orthorhombic Ce2US5 (Pnma)
functional: DFT (r2SCAN)
N_V (300 K): 2.5e+20 cm^-3
valence-band separation E_v1 − E_v2 within the VBM spin channel: 0.00 eV
energy spacing ΔE between the α- and β-spin valence-band tops: 1.10 eV